[r2SCAN+rVV10] bare W(110), Cl atom (in ClOW; bonded to W, and to W of the surface) of reacted WOCl4 (split into ClOW (on W) and 3 × Cl (on W)), coverage 0.88 per nm² (remark: other products may be lower): r(Cl-W) = 2.37 Å, length of the Cl-W bond to the substrate = 2.67 Å, vertical position with respect to the top non-H surface atom prior to adsorption = 2.8 Å
[r2SCAN+rVV10] clean Cu(100) surface, Cl atom (in Cl4W; bonded to W, and to Cu of the surface; one of 4 alike) of the adsorbed product of the step WCl5 → WCl4* + Cl*, surface coverage 0.99 nm⁻² (remark: may be in another magnetic state; the product may have lower forms): r(Cl-W) = 2.39 Å, length of the Cl-Cu bond to the substrate = 2.33 Å, vertical position with respect to the top non-H surface atom prior to adsorption = 2.5 Å